First-principles data

Q: What does transition-state theory on r2SCAN+rVV10 give for the reaction Hf(OtBu)4 → C16H35HfO4* + H* (by C-H scission; Hf(OtBu)4 = tetrakis(tert-butoxo)hafnium) at a full inhibitor layer of (dimethylamino)trimethylsilane (bound by SiMe3(NMe2) → SiC5H14N* + ½ H2; 1.9 per nm²), less one molecule per cell, on Ru (0001), bare (1.57 nm² slab cell, gas phase at 10 Pa) (remark: not checked against measurements; an unconfirmed saddle; the inhibitors move aside, over an unknown barrier; with estimated vibrations)?
A: The Arrhenius activation energy of the reaction from the adsorbed state (250 °C) is 0.34 eV, the log10 of the prefactor of the reaction from the adsorbed state in s⁻¹ (250 °C) is 11.4, the log10 of the rate constant of the reaction from the adsorbed state in s⁻¹ (250 °C) is 8.1, the log10 of the reverse rate constant in s⁻¹ (250 °C) is 4.9 and the log10 of the reaction probability per collision (250 °C) is -1.9.

Task: estimate the DD-r2SCAN result for the complex formed by a N dopant on an O site and a H interstitial in monoclinic HfO2 (charge-state-specific ground-state geometry) (remark: not checked against measurements).
Answer: relaxation volume (charge +2, Fermi level at the valence band top) 2.2 Å³, relaxation volume (charge +2, Fermi level at the conduction band bottom) 4.7 Å³, slope of the formation energy with tensile biaxial strain in the (001) plane (charge +2, Fermi level at the valence band top) -37 meV/% and slope of the formation energy with tensile strain under uniaxial stress along [100] (charge +2, Fermi level at the valence band top) 32 meV/%

Task: estimate the r2SCAN ΔSCF result for an O atom (of a hydroxyl; neighbours In at 2.12 Å (which has 6 O), In at 2.30 Å (6 O), In at 2.41 Å (4 O); H at 1.022 Å; 1.02 Å from the defect) at interstitial H (charge -1; as a hydroxyl; nearest metals Zn at 2.6 Å, In at 2.7 Å, In at 2.7 Å, In at 2.7 Å and In at 2.9 Å) in amorphous InGaZnO4 (cooled at 270 K/ps) (remark: a learned potential made the glass; it may ionize in a larger cell; metals trap two of the electrons, and in HSE06 such forms are almost never as stable as charge +1; without the cell's charged background, about 0.2 eV higher per unit of positive charge).
Answer: core-level O 1s binding-energy shift (relative to its element's mean in the defect-free film) 0.47 eV

Q: What does LAK give for rock-salt HfN (remark: not checked against measurements)?
A: The product ρλ of resistivity and mean free path (constant mean free path) is 6.63 ×10⁻¹⁶ Ω m².

Q: What does PBE0-D3(BJ) give for the gas-phase reaction GeH3(CF3) → GeH2(CF3) + H?
A: The bond dissociation enthalpy at 298 K is 344.6 kJ/mol and the reaction entropy at 298 K and 1 bar is 128 J/(mol K).

Q: What does GGA-PBEsol give for a single ruthenium atom adsorbed on the Al/Ru-terminated (110) face of Ru2Al3 in the Os2Al3 structure (unreconstructed) (remark: the same calculation in r2SCAN missed its lab check on pure metals' adatoms; its lowest form is Ru on Al's site plus Al adatom; this ideal face wouldn't be stable in equilibrium; uses lower magnetic states in which it wasn't relaxed)?
A: The migration barrier counted from the lowest metastable state on its path (across [-110]) is 0.84 eV.

Task: estimate the RPBE//rev-vdW-DF2 result for HBr* + * → Br* + H* on Si-terminated tetragonal MoSi2(112), with * a surface site (remark: not checked against measurements).
Answer: reaction energy (each species adsorbed separately) -1.80 eV

Q: What does r²SCAN give for a Ge dangling bond back-bonded to three Ge atoms near the SiO2/Ge(001) interface (0.7 Å into the Ge from interface 1, total charge +1, reaction: Ge-H + H on an anion → bare Ge + H2) (remark: one path at one site in one model; the reactants have a lower arrangement; only H's modes are counted; not checked against measurements)?
A: The zero-point correction to the forward barrier (with hydrogen) is -0.144 eV, the zero-point correction to the forward barrier (with deuterium) is -0.102 eV, the zero-point correction to the reverse barrier (with hydrogen) is -0.010 eV, the zero-point correction to the reverse barrier (with deuterium) is -0.007 eV, the zero-point correction to the reaction energy (with hydrogen) is -0.134 eV and the zero-point correction to the reaction energy (with deuterium) is -0.095 eV.

Task: estimate the ωB97M-V//r2SCAN+rVV10 with a CCSD(T) cluster correction result for the reaction B2H6(g) → BH3* + BH3(g) (dissociative adsorption) at the two atoms of one dimer (bare Ge and bare Ge) on Si(001)-(2×1) with all other surface sites capped by H (surface supercell of 2.36 nm²) (remark: r2SCAN+rVV10 missed its lab check on barriers; the products lie above the transition state; the saddle covers only part of the step).
Answer: activation barrier (from the adsorbed state) 0.60 eV, transition-state energy (relative to the separated reactants) 0.23 eV and overall barrier (largest rise from any state to a later one, desorption included) 0.69 eV

Q: What does r2SCAN+rVV10 give for a free-standing slab model of the anatase (I41/amd) TiO2 (001) surface containing 6 cation layers ((2×2) surface cell of 57 Å², 1 NH3 adsorbed per side) (remark: not checked against measurements)?
A: The mean bond length of NH2 bound to 2 cations (at the surface) is 2.22 Å, the mean Bader charge of NH2 bound to 2 cations (at the surface) is -0.54 e, the mean bond length of O bound to 1 cation (at the surface) is 1.67 Å, the mean Bader charge of O bound to 1 cation (at the surface) is -1.01 e, the mean bond length of O bound to 2 cations (at the surface) is 1.81 Å and the mean Bader charge of O bound to 2 cations (at the surface) is -1.10 e.

Q: What does RPBE on rescaled r2SCAN geometries give for an unsupported 0.67-nm-thick nanosheet with (110) faces, made of Mo (Im-3m, cubic) (3 layers of atoms, upper face decorated with ordered hydrogen adatoms at an areal density of 7.1 nm⁻²) (remark: this method missed its lab check on elements' work functions)?
A: The work function (mean of the top and bottom faces) is 4.47 eV.

Q: What does HISS give for a Rh dopant on a Si site in β-Si3N4 (net magnetization 1 μB (q = -4), 0 μB (q = -5)) (remark: an unsure charge correction; such values missed their lab check)?
A: The vertical photoionization energy (electron release from charge -5) is 1.25 eV and the vertical emission energy if radiative (hole capture at charge -5) is 5.38 eV.

Task: estimate the r2SCAN on r2SCAN+rVV10 geometries result for a surface Mg atom (bonded to 5 O, and to F of the adsorbate; 2.2 Å below the adsorbate-free surface's top heavy atom) beside reacted F2 (split into 2 × F (on Mg)) on clean (100) surface of MgO (surface concentration Γ = 0.71 nm⁻²) (remark: other products may be lower).
Answer: Bader charge of Mg (ground state) 1.67 e and Bader charge of Mg (with the core hole, counting its charge) 2.30 e

Task: estimate the rev-vdW-DF2 result for H(ads) on Ir(211) predosed with N to 3.7 atoms per nm² (A = 1.09 nm²).
Answer: shortest bond from adsorbate H to surface Ir 1.72 Å

Q: What does r2SCAN+rVV10 give for the reaction As-As + H2O → As-OH + H-As of one molecule with one As-As bond in amorphous As2Se3 (at one 2.48 Å bond picked as typical, with the attacked As bonded to 2 Se and 1 As, and the leaving As to 2 Se and 1 As at angles of 87° and 88° to the bond) (remark: not checked against measurements; a learned potential made the glass)?
A: The energy of the molecule beside the bond before it reacts (relative to the free gas and the empty glass) is -0.47 eV.

Q: What does PBEsol on r2SCAN+rVV10 geometries give for a polar o-phase (Pca21) ZrO2 (001) film with 6 layers of metal ions and vacuum on both sides (polar direction [001], H2O taken up on top and bottom (4 each per 27 Å² cell), faces identified by the polarization of the freshly cut slab) (remark: not checked against measurements; the film left that phase as it relaxed, and what it became depends on the search; some molecules are loosely bound and turn easily; sensitive to the arrangement of H)?
A: The vacuum level at the polarization's positive face minus that at its negative face is -1.52 eV.